Simulation summary

Sr₃Ga₂O₆ (#139) / TASK / calculated difference between the minimum direct gap and the fundamental gap with the TASK functional: 0.80 eV
Cu₂ZnSnTeSe₃ (#8) / r²SCAN+rVV10 / net magnetic moment μ: 0.00 Bohr magnetons per atom
Rb₂Sn₂O₃ (01-15) (#166) / r²SCAN+rVV10 / γ_surf: 0.55 J/m^2
Pb5Bi2S8 (P-3m1), (0001) surface / r²SCAN+rVV10 / ionization potential: 5.94 eV